DFT results

r²SCAN+D3(BJ)-ATM run on Lu₃N₂O₃Sc in Cm (remark: doubtful: it includes the strain energy of another functional's geometry) finished: formation energy from the elements = -2.9 eV atom⁻¹
LAK run on Al5N2As3 in Imm2 (remark: doubtful: it includes the strain energy of another functional's geometry) finished: formation energy from the elements = -0.7 eV atom⁻¹
SCAN run on NbRh₃ in Pm-3m (remark: doubtful: it includes the strain energy of another functional's geometry) finished: formation energy from the elements = -0.6 eV atom⁻¹
DFT-LDA run on HfSe₂Te₂V in P-3m1 finished: formation energy from the elements = -0.7 eV atom⁻¹
r²SCAN+SOC run on GaLaNSi in P4/nmm finished: formation energy from the elements = -0.8 eV atom⁻¹
DFT-LDA run on GaIn₃O₆ in R3 (remark: doubtful: it includes the strain energy of another functional's geometry) finished: formation energy from the elements = -2.0 eV atom⁻¹
r²SCAN run on AlAs₂Ga₂P in Imm2 finished: formation energy from the elements = -0.5 eV atom⁻¹
HSE run on Zn2SiSeS3 in P1 finished: formation energy from the elements = -0.8 eV atom⁻¹
HSE run on BaF₄Pb in P4/mmm (remark: doubtful: it includes the strain energy of another functional's geometry) finished: formation energy from the elements = -3.2 eV atom⁻¹
rVV10 run on Nb₂S₂Se₄Ta in P3m1 finished: formation energy from the elements = -0.9 eV atom⁻¹
r²SCAN run on CaO₆V₂ in C2/m finished: formation energy from the elements = -2.8 eV atom⁻¹; vs experimental value: formation enthalpy -2335.5 kJ/mol, or -2.6895 eV/atom (298 K)
r²SCAN run on Ag2ZnSn in I-4m2 finished: formation energy from the elements = 0.1 eV atom⁻¹
r²SCAN+SOC run on Li2TlAsI6 in R-3 finished: formation energy from the elements = -0.9 eV atom⁻¹
PET-OMat-S (machine-learned potential) run on GaNi₂Pt in P4/mmm finished: formation energy from the elements = -0.4 eV atom⁻¹
PET-OMat-S (machine-learned potential) run on Al₄P₅Sc in I-4 finished: formation energy from the elements = -0.7 eV atom⁻¹
r²SCAN+D3(BJ)-ATM+SOC run on WRu2Ga in P4/mmm finished: formation energy from the elements = -0.2 eV atom⁻¹
DFT-LDA run on Cd₄S₃Se in R3m (remark: doubtful: it includes the strain energy of another functional's geometry) finished: formation energy from the elements = -0.6 eV atom⁻¹
optB88-vdW run on Ge₂V in P6₂22 (remark: doubtful: it includes the strain energy of another functional's geometry) finished: formation energy from the elements = -0.1 eV atom⁻¹
GGA-PBEsol run on Cs₂H₆Sn in Fm-3m finished: formation energy from the elements = -0.1 eV atom⁻¹
MACE-MPA-0 (machine-learned potential) run on HgAlSe in P-6m2 finished: formation energy from the elements = -0.4 eV atom⁻¹
r²SCAN run on AsGaO₄ in Cmmm finished: formation energy from the elements = -1.7 eV atom⁻¹; vs experimental value: AsGaO4 (P3121): formation enthalpy -240.6 kcal/mol (298 K)
HSE run on O₂PdRb₂ in Cmc2₁ finished: formation energy from the elements = -1.0 eV atom⁻¹
HSE run on Al₄AuCaGe₂ in R-3m finished: formation energy from the elements = -0.4 eV atom⁻¹
rev-vdW-DF2 run on HfNScSn in P-3m1 finished: formation energy from the elements = -1.3 eV atom⁻¹
HSE run on Ag₄CuSi in P4/mmm finished: formation energy from the elements = 0.3 eV atom⁻¹
mBEEF run on K4BaSnSe2Te2 in Pm finished: formation energy from the elements = -1.2 eV atom⁻¹
HSE run on TaMo2C3 in P-6m2 (remark: doubtful: it includes the strain energy of another functional's geometry) finished: formation energy from the elements = -0.2 eV atom⁻¹
GGA-PBEsol run on CsLiCdSe2 in I-4m2 finished: formation energy from the elements = -1.1 eV atom⁻¹
HSE run on GaHRb in R-3m (remark: doubtful: it includes the strain energy of another functional's geometry) finished: formation energy from the elements = -0.2 eV atom⁻¹
HSE run on Nb₂RhTa in P4/mmm finished: formation energy from the elements = -0.3 eV atom⁻¹
PET-OMat-S (machine-learned potential) run on Al₃Mo₄ in I4/mmm finished: formation energy from the elements = -0.2 eV atom⁻¹
r²SCAN run on Ga₂InN₆Sc₃ in Pmmm finished: formation energy from the elements = -1.1 eV atom⁻¹